First-principles data

compound & symmetry & method & result \\
\hline
cubic Ni3PtN & Pm-3m & r2SCAN & elastic constant (C11) 385 GPa; elastic constant (C12) 165 GPa; elastic constant (C44) 66.5 GPa \\
monoclinic KBeGaCl4 & P21/m & r²SCAN+rVV10 shifted to the HSE06 gap & refractive index at long wavelengths 1.80; electronic permittivity 3.24; refractive index at 589 nm 1.84; birefringence at long wavelengths 0.022; birefringence at 589 nm 0.025; Abbe number 29 \\
monoclinic AgNiTiS3 & P21/m & HSE06 & sizes of the largest moments within atomic spheres (Ni) 0.96 μB \\
tetragonal VRhIrGa & I-4m2 & r2SCAN & field gradient Vzz (Ga) 0.98 ×10²¹ V/m²; field gradient's asymmetry (Ga) 0.34; quadrupole coupling size (Ga) 4.03 MHz; highest NQR line (Ga) 2.06 MHz \\
PtZnGa2 & Cmcm & r2SCAN & electrons per atom (filled shells, Ga 4p) 2.3; band centre from the Fermi level (filled shells, Ga 4p) -4.15 eV \\
hexagonal Ti2Nb2GaC3 & P63/mmc & r2SCAN & field gradient Vzz (Ti) 1.61 ×10²¹ V/m²; field gradient's asymmetry (Ti) 0.00; quadrupole coupling size (Ti) 9.61 MHz; highest NQR line (Ti) 2.06 MHz; field gradient Vzz (Nb) -1.53 ×10²¹ V/m²; field gradient's asymmetry (Nb) 0.00 \\
orthorhombic Au2AgSb & Pmc21 & r2SCAN & calculated band gap with spin-orbit coupling 0.00 eV \\
MgHf2In3 & Cmmm & r2SCAN & resistivity times mean free path along worst axis 22.5 ×10⁻¹⁶ Ω m² \\
tetragonal Ba2Ga3Al4Si & P-4m2 & r2SCAN & reflectance (450 nm) 62 %; reflectance (550 nm) 60 %; reflectance (633 nm) 57 %; reflectance (650 nm) 56 % \\
orthorhombic Y2RuPdGa4 & Amm2 & r2SCAN & nearest neighbours (Ga–Ga) 2.56 Å; nearest neighbours (Ru–Ga) 2.61 Å; nearest neighbours (Pd–Ga) 2.63 Å; nearest neighbours (Y–Ru) 2.88 Å; nearest neighbours (Y–Pd) 2.91 Å \\
monoclinic Ba7Fe6S14 & C2/c & r²SCAN+rVV10 & shear modulus 17.8 GPa; Young's modulus 47.1 GPa; Poisson ratio 0.32; density 4.25 g/cm³; hydrostatic bulk modulus 43.9 GPa; universal anisotropy index 0.40 \\
orthorhombic BaSrZnSe3 & Pnma & r²SCAN+rVV10 & bulk over shear modulus 1.78; longitudinal sound speed 3.90 km/s; transverse sound speed 2.21 km/s; mean sound speed 2.46 km/s; Debye temperature 241 K; minimum lattice thermal conductivity 0.50 W/(m K) \\